First-principles data

At the DD-PBE0 + transition-state theory with r2SCAN prefactors level, an O vacancy in amorphous InGaZnO4 of low density (5.24 g/cm³) (168-atom sample no. 3) (remark: a learned potential made the glass; not checked against measurements; corrected for the glass's own relaxation) shows a log10 D (cm²/s) at 100 °C, q = +2 of -24.4, a log10 D (cm²/s) at 200 °C, q = +2 of -19.0, a log10 D (cm²/s) at 300 °C, q = +2 of -15.5 and a log10 D (cm²/s) at 400 °C, q = +2 of -13.1.
At the r2SCAN-D4//PBE0-D3(BJ) level, the gas-phase reaction ZnMe(NHMe) → ZnMe + NHMe (remark: not checked against measurements) shows a bond strength as the dissociation enthalpy at T = 298 K of 295.4 kJ mol⁻¹.
According to HISS + transition-state theory with a kT/h prefactor, near-interfacial V_O in an amorphous HfO2/SiO2 bilayer, both layers amorphous (1.5 Å into the amorphous SiO2 from interface 1, total charge +1, reaction: H in the O vacancy → the vacancy + H on a nearby anion) (remark: one path at one site in one model; may include a change elsewhere in the stack; not checked against measurements) has a base-10 logarithm of the zero-point-corrected forward rate in s⁻¹ at 125 °C of -20.8, a base-10 logarithm of the zero-point-corrected forward rate in s⁻¹ at 400 °C of -6.8, a log10 of the reverse-reaction rate per second with zero-point vibrational energy correction, 125 °C of 8.2 and a log10 of the reverse-reaction rate per second with zero-point vibrational energy correction, 400 °C of 10.3.
At the r2SCAN with semicore states level, an O atom (bonded to 2 In and 2 Zn at 1.90 to 2.09 Å) in a-In-Zn-O (cation ratio In:Zn = 1:2) (defect-free, quenched sample 2) (remark: such values missed their lab check; a learned potential made the glass) shows a ¹⁷O NMR quadrupolar coupling parameter C_Q of 2.26 MHz.
At the r2SCAN+rVV10 level, a free-standing (001) film of 6 cation layers cut from tetragonal (P42/nmc) ZrO2 (indexed on a 3.6 × 3.6 × 5.2 Å cell, with 2 NH3 taken up on each face per 26 Å² cell) (remark: not checked against measurements; it may have no barrier to the lower form; only metastable) shows a mean cation q_Bader (cation layer 1 from the surface, two-face average) of 2.64 e, a mean cation q_Bader (cation layer 2 from the surface, two-face average) of 2.67 e and a mean cation q_Bader (cation layer 3 from the surface, two-face average) of 2.68 e.
At the RPBE level, Si-site S in the (112)[1-10] symmetric tilt GB of MoSi2 (C11b) (1.22 solute atoms per nm²) (remark: not checked against measurements) shows a segregation energy from the same sort of site in bulk MoSi2 (negative if bound) at the most stable site of -0.96 eV.
According to rev-vdW-DF2, CH3C adsorbed on Al/Sc-terminated Al3Sc(111) (1.16 nm² cell) (remark: the surface itself rearranges; lies above a mixture of thinner and denser layers in rev-vdW-DF2) has a work function at a coverage of 7.7 per nm² of 3.73 eV and an adsorbate Bader charge, averaged over the adlayer, at 7.7 adsorbates/nm² of -2.03 e.
At the optB88-vdW//rev-vdW-DF2 level, SiHI2* → SiHI* + I* on the Si-terminated NbSi2(10-12) surface (remark: the same calculation in rev-vdW-DF2 missed its lab check; no saddle, as the path falls straight to the products) shows an energy of the highest point on the proposed path relative to the adsorbed reactant of 0.10 eV.
At the HSE06-D3(BJ)//r2SCAN+rVV10 level, the etch step (*Si)SiF3 + HF(g) → *SiH + SiF4(g) (HF breaking the last Si-Si back bond; once the site has reacted with 2 F2) on Si(100)(2×1)-F, one F atop each dimer atom (1.18 nm² cell) (remark: not checked against measurements) shows a binding energy of the reactant on the surface before reaction (negative if bound) of -0.19 eV, an E_rxn, isolated reactants to isolated products of -1.43 eV, a reaction energy from the separated reactants to the adsorbed products, before desorption of -1.77 eV and an energy to desorb the gaseous product of 0.34 eV.
According to ωB97M-V//ωB97X-D3(BJ), the gas-phase dissociation Te(SiH3)2⁺ → Te(SiH3)⁺ + SiH3 (remark: not checked against measurements) has a dissociation energy at 0 K of 3.03 eV.
At the HSE06 level, a La_C center in 4H-SiC (space group P6_3mc) (on the 2b site with 4 Si neighbours at a mean 1.88 Å, with the pure elements as reservoirs) (remark: a hybrid suits this metal reservoir poorly; not checked against measurements) shows a defect formation energy at the valence band maximum (q = -1) of 14.49 eV.
According to r2SCAN, interstitial Rh in amorphous HfO2 (charge -1, mean over cells' lowest sites) (remark: this method missed its lab check; a learned potential made the glass) has a nearest-neighbor distance of Rh of 2.04 Å.
At the CCSD(T)//ωB97X-D3(BJ) level, the dissociation of an isolated SiClBr2I molecule into SiClBr2 and I⁻ upon capture of a free electron (remark: not checked against measurements) shows a reaction threshold energy from thermochemistry at 0 K of 0.03 eV.
At the r2SCAN level, an additional C atom in a-Ti42Si8N50 (in one cell, at the highest saddle of the easiest endless path, with nearby atoms N 1.86, Ti 1.98, Ti 2.00, Ti 2.10, Ti 2.50 Å away) (remark: a learned potential made the glass) shows an imaginary vibrational frequency of C in the fixed host (lowest of three modes) of 292 cm⁻¹, a frequency of the second-lowest of the three carbon vibrational modes with the host held fixed of 492 cm^-1 and a frequency of the highest of three localized C vibrations with the host held fixed of 688 cm^-1.
According to binary-encounter-Bethe (BEB) theory on Hartree-Fock orbitals with an ωB97M-V threshold, gaseous ClCO (name: chloroformyl radical) (remark: not checked against measurements) has an electron energy at the ionization cross section maximum of 84 eV.
At the r2SCAN ΔSCF on r2SCAN+rVV10 geometries level, an N atom (in C6H18HfN3; bonded to 2 C and Hf) of the adsorbed product of the step Hf(NMe2)4 → Hf(NMe2)3* + NMe2* on clean Ir(111) (coverage 0.98 per nm²) (remark: its lab check passed, but had no case like this; the product may have lower forms; the hole is probably overscreened in this small cell) shows a N 1s BE (vs. EF, one-point calibration to experiment) of 397.99 eV.
At the r2SCAN level, N bound to the Ti vacancy in TiSi2 (space group Fddd) (N next to 2 Si) shows a lowest of the three local vibrational mode energies of N (host atoms fixed) of 29 meV, a N LVM energy (middle of 3 modes, fixed host) of 61 meV and a highest vibrational mode energy ħω of N (host atoms fixed) of 99 meV.
At the transition-state theory with Eckart tunneling on ωB97M-V//ωB97X-D3(BJ) level, the reaction of Al(CH3)2Cl with Si2H6 to form Al(SiH3)(CH3)2 and SiH3Cl in the gas phase (remark: not checked against measurements) shows a log10 of the bimolecular rate constant in cm³/(molecule·s) at 100 °C (high-pressure limit) of -34.9, a log10 of the bimolecular rate constant in cm³/(molecule·s) at 200 °C (high-pressure limit) of -30.6, a log10 of the bimolecular rate constant in cm³/(molecule·s) at 300 °C (high-pressure limit) of -27.7 and a log10 of the bimolecular rate constant in cm³/(molecule·s) at 400 °C (high-pressure limit) of -25.7.
At the r2SCAN level, a Ga atom (bonded to 5 O; to 4 O without the defect; 2.53 Å from the defect) at interstitial H (charge -1; as a hydroxyl; nearest metals Ga at 2.4 Å, Ga at 2.5 Å, Ga at 2.5 Å, Ga at 2.6 Å and Ga at 2.7 Å) in amorphous Ga2O3 (remark: not checked against measurements; a learned potential made the glass; metals trap two of the electrons, and in HSE06 such forms are almost never as stable as charge +1; includes a lasting rearrangement of the glass; without the cell's charged background, about 0.2 eV higher per unit of positive charge; with the core hole its sign may differ) shows a Ga 1s binding energy shift in the initial-state approximation, relative to the Ga mean in the pristine film of 0.04 eV and an initial-state Ga 1s core-level binding energy shift relative to the same atom in the defect-free structure of -0.47 eV.
According to PBEsol on HSE06 geometries, a Fe_Al center in alpha-Al2O3 (space group R-3c) (charge +1, spin 1, about C1 symmetry, nucleus: Fe with 6 O at 1.84 to 1.92 Å, part of the defect and with the most spin) has a Voronoi spin population of the atom of 1.727 electrons.
According to r2SCAN on r2SCAN+rVV10 geometries, one Xe atom in a-SiO2 (1 OH per 6 Si, Si36O75H6 supercell) (at one cell's bottleneck, in a ring of 9 Si and 9 O atoms, centred 0.57 Å from the nearest atom of the undisturbed glass, closest contact Xe to H 2.67 Å) (remark: not checked against measurements; the glass is a bond-switching model) has a permeation energy barrier ΔE_perm (top of the easiest pathway through the glass, with the free gas as zero) of 3.39 eV and a percolation barrier for diffusion through the glass, measured from the deepest site of 3.33 eV.
According to optB88-vdW on rev-vdW-DF2 geometries, an ordered monolayer of the phosphonic acid C6H7O3P (R-PO(OH)2 → RPO3H* + ½ H2, R = phenyl) on clean Au(111) (4.58 molecules per nm², 2 per cell) (remark: not checked against measurements; noisy by about 0.05 eV; without the herringbone reconstruction) has a WF of the uncoated surface of 5.50 eV.
At the HSE06 level, a P_i center in zincblende InP (charge 0, spin 1/2, about Cs symmetry, nucleus: P with 1 P at 2.13 Å and 3 In at 2.52 to 2.62 Å, 2.13 Å from the atom with the most spin) (remark: the isotropic part lacks core polarization) shows an isotropic ³¹P hyperfine coupling constant of 8.35 MHz and an anisotropic part of the ³¹P hyperfine tensor, (A∥ − a_iso)/2 of 71.6 MHz.
At the ωB97M-V/SMD//B3LYP-D4 level, H3PO4-assisted aqueous Si–N bond hydrolysis at Si(OH)2-NH in the cyclic silicon nitride cluster model Si(OH)2NH(SiH2NH)3 (3 further explicit waters, etchant at 1 mol/L, associative path) (remark: this method missed its lab check; the change with temperature is unreliable; ωB97M-V's Si-N barriers are far below those from measured etch rates) shows an effective activation Gibbs energy at 80 °C (maximum rise above the lowest preceding minimum, reactants included) of 70.2 kJ mol⁻¹, a per-bond log10 TST rate (rate in s⁻¹) for 1 M etchant at T = 80 °C of 2.5, an effective activation Gibbs energy at 160 °C (maximum rise above the lowest preceding minimum, reactants included) of 89.2 kJ mol⁻¹ and a per-bond log10 TST rate (rate in s⁻¹) for 1 M etchant at T = 160 °C of 2.2.